With transition-state theory on HSE06-D3(BJ)//r2SCAN+rVV10, we obtain for the reaction O-H* + Ge2H6 → O-GeH2(GeH3)* + H2 on amorphous SiO2 surface with an OH density of 4.1 nm⁻² (in-plane cell area 1.45 nm², pressure of the gas 10 Pa) (remark: r2SCAN+rVV10 missed its lab check on sticking probabilities; one patch of a glass that a learned potential made; the slab has a lower form) a log10 of net reaction events per site per second at 150 °C, disregarding competing reactions of -14.5, a log10 of net reaction events per site per second at 250 °C, disregarding competing reactions of -11.8, a log10 of net reaction events per site per second at 350 °C, disregarding competing reactions of -9.9 and a log10 of net reaction events per site per second at 450 °C, disregarding competing reactions of -8.5.